Calculated properties

1. BaSrNi2As4 (space group Amm2): DFT (r2SCAN) Ba 5p PDOS per atom integrated over occupied states 6.0, band center ε_5p − E_F of occupied Ba states -13.19 eV, Ni 3d PDOS per atom integrated over occupied states 8.9, band center ε_3d − E_F of occupied Ni states -1.95 eV, As 4s PDOS per atom integrated over occupied states 1.8, band center ε_4s − E_F of occupied As states -11.05 eV
2. Cu2Sr2S3 (space group #12): DFT (r2SCAN) heat of formation -1.44 eV per atom
3. CdAgRbSe2 (space group #67): r2SCAN+rVV10 electron density-of-states effective mass 0.28 m_0, CB effective density of states at 300 K 3.7e+18 per cm³, CB1–CB2 separation 0.78 eV, effective hole mass 0.83 m_0, hole DOS effective mass 0.99 m_0, effective density of states for holes at T = 300 K 2.5e+19 per cm³
4. V4WMn5 (space group P4/mmm): DFT (r2SCAN) ⟨ε_2^inter⟩ (800–2500 nm) 32
5. Y4BaSi5O17 (space group #11): DFT (r2SCAN) rate of change of the band gap with pressure 43.4 meV/GPa, calculated band-gap deformation potential dE_g/d ln V -5.00 eV, calculated rate of change of the minimum vertical gap with the natural logarithm of volume -4.69 eV, bulk modulus of elasticity 115 GPa
6. SnLi2Rb2O4 (space group #12): DFT (r2SCAN) magnitude of e²qQ/h at the Li site 0.155 MHz, maximum lithium nuclear quadrupole resonance (NQR) frequency 0.080 MHz, EFG V_zz (Sn) 11.1 ×10²¹ V/m², η_Q(Sn) 1
7. Nb6CrGa2 (space group P-62m): DFT (r2SCAN) absorptive part of the interband relative permittivity at 0.5 eV 95, absorptive part of the interband relative permittivity at 0.75 eV 75, absorptive part of the interband relative permittivity at 1 eV 46, absorptive part of the interband relative permittivity at 1.25 eV 33, absorptive part of the interband relative permittivity at 1.5 eV 32, absorptive part of the interband relative permittivity at 2 eV 24
8. ZnRh2Ca2 (space group #71): DFT (r2SCAN) avg. Bader vol. (Ca) 13.9 Å3, avg. Bader vol. (Rh) 26.9 Å3, avg. Bader vol. (Zn) 18.6 Å3
9. Sr3Mg2In (space group P-3m1): DFT (r2SCAN) ħω_p (intraband, unscreened) 3.24 eV, lowest plasmon frequency 9.69 eV, −Re(ε)/Im(ε) at a wavelength of 633 nm 0.45, fraction of incident sunlight absorbed by an opaque specimen 36 %, luminous transmittance of a 10 nm thick film 34 %, spectral width of the hyperbolic regime 0.00 eV
10. Sn2MnTe3 (space group #62): r2SCAN+rVV10 avg. Bader vol. (Mn) 15.6 Å3, avg. Bader vol. (Sn) 28.4 Å3, avg. Bader vol. (Te) 39.8 Å3
11. AuCuF5 (space group #2): DFT (r2SCAN) second-order elastic constant C11 166 GPa, second-order elastic constant C12 23.8 GPa, second-order elastic constant C13 28.4 GPa, second-order elastic constant C22 37.8 GPa, second-order elastic constant C23 33.3 GPa, second-order elastic constant C33 73.0 GPa
12. CuMgSe2O6 (space group #12): DFT (r2SCAN) second-order elastic constant C11 48.0 GPa, second-order elastic constant C12 43.0 GPa, second-order elastic constant C13 40.0 GPa, second-order elastic constant C22 232 GPa, second-order elastic constant C23 51.4 GPa, second-order elastic constant C33 113 GPa